Calculated properties

| compound | system | method | remark | Zn 2p core-level binding energy shift relative to the Zn average in the defect-free film [eV] |
|---|---|---|---|---|
| a-InGaZnO4 at a low density of 4.75 g/cm³ | Zn atom (neighbours O at 2.01, 2.04, 2.10 and 2.10 Å; H at 1.84 and 2.00 Å; nearest metal In at 2.97 Å; 1.84 Å from the defect) at an O vacancy holding two H (charge 0; as two H on metals; the missing O was bonded to 2 In, 1 Ga and 1 Zn; nearest metals Zn at 2.0 Å, Ga at 2.4 Å, In at 2.5 Å, In at 2.5 Å and Ga at 3.3 Å) | r²SCAN ΔSCF | not checked against measurements; a learned potential made the glass | -0.17 |